hydroxylated monoclinic HfO2(-111), with 2.3 terminal OH, 2.3 bridging OH and 2.3 H2O per nm², surface O atom (bonded to H and Hf, and to Mg of the adsorbate; level with the adsorbate-free surface's top heavy atom) beside the adsorbed product of the step O-H* + MgCp2 → O-Mg(C5H5)* + CpH, coverage 0.76 per nm² by HSE06 ΔSCF on r2SCAN+rVV10 geometries (remark: its lab check passed, but had no case like this; the product may have lower forms) → O 1s binding energy (referenced to the vacuum level of the adsorbate-free surface, calibrated to one measured line) 535.83 eV, O 1s core-level shift with respect to the substrate line 1.11 eV
In0.5Ga0.5As(110) (clean surface), O atom (bonded to As and Ga of the surface) of adsorbed atomic O, 0.69 nm⁻² coverage by HSE06 ΔSCF on r2SCAN+rVV10 geometries (remark: its lab check passed, but had no case like this; the alloy is an ordered stand-in; a bond of the surface opens) → O 1s binding energy (referenced to the vacuum level of the adsorbate-free surface, calibrated to one measured line) 534.63 eV
hydroxyl-terminated bixbyite Y2O3(111) with 3.1 bridging OH groups per square nanometer, surface O atom (bonded to 3 Y, and to Zn of the adsorbate; 0.4 Å below the adsorbate-free surface's top heavy atom) beside the adsorbed product of the step O-H* + ZnEt2 → O-ZnEt* + C2H6, 0.52 nm⁻² coverage by r2SCAN ΔSCF on r2SCAN+rVV10 geometries (remark: its lab check passed, but had no case like this; the product may have lower forms) → O 1s binding energy (referenced to the vacuum level of the adsorbate-free surface, calibrated to one measured line) 532.95 eV, O 1s core-level shift with respect to the substrate line 0.06 eV, O 1s XPS shift due to initial-state effects, measured from the substrate's own peak 0.10 eV, final-state (screening) contribution to the O 1s binding energy shift from the substrate line -0.04 eV
hydroxylated (0001) slab of wurtzite ZnO (bridging OH: 5.6 nm⁻²), surface O atom (bonded to Zn, and to Si of the adsorbate; accepting an H bond from O; 0.6 Å above the adsorbate-free surface's top heavy atom) beside reacted SiH2Cl2 (split into ClH2Si (on O) and Cl (on Zn)), 0.92 nm⁻² coverage by r2SCAN ΔSCF on r2SCAN+rVV10 geometries (remark: its lab check passed, but had no case like this; the slab has an unscreened polarization field; the slab's own field lowers the top's lines by roughly 0.2 eV against the substrate's; other products may be lower) → O 1s binding energy (referenced to the vacuum level of the adsorbate-free surface, calibrated to one measured line) 533.96 eV, O 1s core-level shift with respect to the substrate line 0.68 eV, O 1s XPS shift due to initial-state effects, measured from the substrate's own peak -0.28 eV
AlN(10-10) (clean surface), O atom (bonded to C, and to Al of the surface; O-C 1.30 Å, O-surface Al 1.90 Å) of intact adsorbed CoCp(CO)2, 1.08 nm⁻² coverage by r2SCAN ΔSCF on r2SCAN+rVV10 geometries (remark: its lab check passed, but had no case like this) → O 1s binding energy (referenced to the vacuum level of the adsorbate-free surface, calibrated to one measured line) 537.07 eV
Ru(0001)–amorphous SiO2–Ru(0001) junction with O added at an areal density of 1.1 nm⁻², O atom (bonded to 1 Nb at 1.98 Å and 3 Ru at 2.14 to 2.20 Å; bonded to the added Nb; 1.5 Å outside the electrode's outer plane) at Nb on Si's site (2.5 Å into the amorphous SiO2 from the electrode's outer plane) in a stack by LAK ΔSCF on r2SCAN geometries (remark: atoms' shifts narrowly missed their lab check; one small model of the interface; the oxide's binding energies are probably too high) → Fermi-level-referenced O 1s binding energy (calibrated with one measured line) 530.27 eV
bare (110) surface of rutile TiO2, surface O atom (bonded to 2 Ti, and to Si of the adsorbate; 0.1 Å above the adsorbate-free surface's top heavy atom) beside reacted SiMe3Cl (split into C3H9Si (on O) and Cl (on Ti)), 0.87 nm⁻² coverage by r2SCAN ΔSCF on r2SCAN+rVV10 geometries (remark: its lab check passed, but had no case like this; other products may be lower) → O 1s binding energy (referenced to the vacuum level of the adsorbate-free surface, calibrated to one measured line) 536.43 eV, O 1s core-level shift with respect to the substrate line 0.37 eV, O 1s XPS shift due to initial-state effects, measured from the substrate's own peak -0.29 eV, final-state (screening) contribution to the O 1s binding energy shift from the substrate line 0.66 eV
clean Ta(110) surface, O atom (bonded to H and C, and to 2 Ta of the surface) of intact adsorbed hexafluoroacetylacetone (enol), 0.81 nm⁻² coverage by PBEsol ΔSCF on r2SCAN+rVV10 geometries (remark: its lab check passed, but had no case like this) → O 1s BE (vs. EF, one-point calibration to experiment) 534.26 eV
amorphous Ta2O5 between TiN(001) electrodes with 5.2 more O per nm², O atom (bonded to 1 Al at 1.79 Å and 1 Ta at 1.87 Å with an angle of 144°; bonded to the added Al; 2.0 Å into the amorphous Ta2O5 from the electrode's outer plane) at Al on Ti's site (0.3 Å outside the electrode's outer plane) in a stack by LAK ΔSCF on r2SCAN geometries (remark: atoms' shifts narrowly missed their lab check; one small model of the interface; the oxide's binding energies are probably too high) → Fermi-level-referenced O 1s binding energy (calibrated with one measured line) 529.86 eV
amorphous SiO2 between W(110) electrodes with 1.8 more O per nm², O atom (bonded to 1 Si at 1.58 Å and 1 Al at 1.74 Å with an angle of 142°; bonded to the added Al; 3.6 Å into the amorphous SiO2 from the electrode's outer plane) at Al on Si's site (3.0 Å into the amorphous SiO2 from the electrode's outer plane) in a stack by LAK ΔSCF on r2SCAN geometries (remark: atoms' shifts narrowly missed their lab check; one small model of the interface; the stack has a lower, rebuilt form; includes a wider rearrangement of the stack; the oxide's binding energies are probably too high) → Fermi-level-referenced O 1s binding energy (calibrated with one measured line) 531.57 eV
hydroxyl-terminated α-Al2O3(0001) at a bridging OH coverage of 15.3 nm⁻², O atom (in C2H6AlO; bonded to C and Al; accepting an H bond from O) of the adsorbed product of the step O-AlMe2* + H2O2 → O-AlMe(OMe)* + H2O (earlier: AlMe3 monomer binds at O-H and loses Me as CH4), 0.73 nm⁻² coverage by r2SCAN ΔSCF on r2SCAN+rVV10 geometries (remark: its lab check passed, but had no case like this; the product may have lower forms) → O 1s binding energy (referenced to the vacuum level of the adsorbate-free surface, calibrated to one measured line) 535.45 eV, O 1s core-level shift with respect to the substrate line 1.21 eV, O 1s XPS shift due to initial-state effects, measured from the substrate's own peak 0.50 eV, final-state (screening) contribution to the O 1s binding energy shift from the substrate line 0.71 eV
clean Rh(111) surface, O atom (in OH; bonded to H, and to 3 Rh of the surface) of the adsorbed product of the step H2O → OH* + H* (H2O dissociates at a bond to H), 1.01 nm⁻² coverage by r2SCAN ΔSCF on r2SCAN+rVV10 geometries (remark: the product may have lower forms) → O 1s BE (vs. EF, one-point calibration to experiment) 531.20 eV